baddeleyite-type hafnium oxide, Hf-site Sn, charge +1, spin 1/2, about C1 symmetry, nucleus: O with 3 Hf at 2.03 to 2.16 Å, 2.82 Å from the atom with the most spin by r²SCAN on HSE06 geometries => ¹⁷O nuclear quadrupole coupling e²Qq/h -1.29 MHz, spin-up minus spin-down electron count in the atom's Voronoi cell 0.068 electrons